Computed values

Within TM, rhombohedral HgCd6Se5Te2 (space group R3m, rhombohedral) (remark: doubtful: it includes the strain energy of another functional's geometry) is found to have an enthalpy of formation of -0.4 eV per atom.
Within PET-OMat-S (machine-learned potential), Ti6RuTeSe (space group P-6) is found to have an enthalpy of formation of -0.5 eV per atom.
rhombohedral Cs2SrS2O8 (space group R-3m, rhombohedral) was studied in PBEsol, where its enthalpy of formation equals -2.1 eV per atom.
orthorhombic Ni2PdAgIn2 (space group Amm2, orthorhombic) was studied in RPA@r2SCAN, where its enthalpy of formation equals 0.0 eV per atom.
Within r2SCAN+D3(BJ), Hg4Se3S (space group Cc) is found to have an enthalpy of formation of -0.2 eV per atom.
cubic ZrCu4Mg (space group F-43m, cubic) was studied in PBEsol, where its enthalpy of formation equals -0.2 eV per atom.
Within MS2, Li2BaGeSTeSe2 (space group Cm) (remark: doubtful: it includes the strain energy of another functional's geometry) is found to have an enthalpy of formation of -1.2 eV per atom.
Within PET-OMat-S (machine-learned potential), tetragonal Mg2HgS2Te (space group I-4m2, tetragonal) is found to have an enthalpy of formation of -0.8 eV per atom.
Within LDA, hexagonal HfZrAsP (space group P-6m2, hexagonal) is found to have an enthalpy of formation of -1.4 eV per atom.
rhombohedral Sc3Ag3VTe8 (space group R-3m, rhombohedral) was studied in r2SCAN, where its enthalpy of formation equals -0.8 eV per atom.
Within r2SCAN, cubic CaAlBr6 (space group Fm-3m, cubic) is found to have an enthalpy of formation of -1.4 eV per atom.
tetragonal Mg2La2Sb2As (space group I4/mmm, tetragonal) was studied in PBEsol, where its enthalpy of formation equals -0.8 eV per atom.
rhombohedral LaZrC2 (space group R-3m, rhombohedral) was studied in SevenNet-l3i5 (machine-learned potential), where its enthalpy of formation equals -0.3 eV per atom.
KMn2Br7 (space group Cmmm) was studied in PBEsol (remark: not the ground state), where its enthalpy of formation equals -0.9 eV per atom.
Within PBEsol, tetragonal BaLaTi2C5 (space group P4/mmm, tetragonal) is found to have an enthalpy of formation of 0.4 eV per atom.
Within SCAN, tetragonal Cr2PtPdNi2 (space group P4/mmm, tetragonal) (remark: not the ground state; doubtful: it includes the strain energy of another functional's geometry) is found to have an enthalpy of formation of 0.1 eV per atom.
Within LDA, monoclinic Au3POSe3 (space group Cm, monoclinic) (remark: doubtful: it includes the strain energy of another functional's geometry) is found to have an enthalpy of formation of -0.2 eV per atom.
orthorhombic ScWN3 (space group Pmc21, orthorhombic) was studied in WC (remark: doubtful: it includes the strain energy of another functional's geometry), where its enthalpy of formation equals -1.2 eV per atom.
NiGe2 (space group C2/m) was studied in PBEsol, where its enthalpy of formation equals -0.2 eV per atom.
trigonal Cu6Hf2TiAs6 (space group P-31m, trigonal) was studied in PBEsol, where its enthalpy of formation equals -0.4 eV per atom.
Within mBEEF, Co2Fe3Sn3 (space group Pmmm) (remark: doubtful: it includes the strain energy of another functional's geometry) is found to have an enthalpy of formation of 0.1 eV per atom.
trigonal Sn3Ge12Si (space group P3m1, trigonal) was studied in PBEsol, where its enthalpy of formation equals 0.1 eV per atom.
Within PBEsol, rhombohedral Y2Hf2Ni3 (space group R-3m, rhombohedral) is found to have an enthalpy of formation of -0.3 eV per atom.
Within HSE06, orthorhombic Ni4In (space group Imma, orthorhombic) (remark: doubtful) is found to have an enthalpy of formation of -0.1 eV per atom.
cubic ZnCu7 (space group Fm-3m, cubic) was studied in RPA@r2SCAN (remark: doubtful: it includes the strain energy of another functional's geometry), where its enthalpy of formation equals 0.0 eV per atom.
Zr2Ru3PdSi2Ge (space group Amm2) was studied in vdW-DF2 (remark: doubtful: it includes the strain energy of another functional's geometry), where its enthalpy of formation equals -0.4 eV per atom.
trigonal NbSn2PtTe8 (space group P3m1, trigonal) was studied in r2SCAN+rVV10 (remark: doubtful: it includes the strain energy of another functional's geometry), where its enthalpy of formation equals -0.3 eV per atom.
Within MACE-MPA-0 (machine-learned potential), hexagonal TiO (space group P-62m, hexagonal) is found to have an enthalpy of formation of -2.5 eV per atom. Experimentally, TiO (phase not stated) has a formation enthalpy of -518.4 kJ/mol (298 K).
tetragonal Sn2CdS3 (space group I4/mmm, tetragonal) was studied in SCAN+rVV10, where its enthalpy of formation equals -0.5 eV per atom.
Within PBEsol, orthorhombic NbWRuCo5 (space group Pmm2, orthorhombic) is found to have an enthalpy of formation of -0.1 eV per atom.
tetragonal Au8In (space group I4/mmm, tetragonal) was studied in optB86b-vdW (remark: doubtful: it includes the strain energy of another functional's geometry), where its enthalpy of formation equals -0.1 eV per atom.
Within RPA@r2SCAN, anatase TiO2 is found to have an enthalpy of formation of -3.2 eV per atom. As measured, it has a formation enthalpy of -939.7 kJ/mol (anatase, 298 K).